Simulation summary

compound, space group, theory, bare intraband plasma frequency ħω_p [eV], minimum unscreened plasma energy over polarizations [eV], lowest plasmon energy [eV], plasmonic quality factor −ε_1/ε_2 at 633 nm, fraction of incident sunlight absorbed by an opaque specimen [%], visible light transmittance of a 10 nm film [%]
BaCa₄Zn₂, "Cmmm, orthorhombic", DFT-r2SCAN, 2.71, 2.45, 8.61, 1.2, 35, 54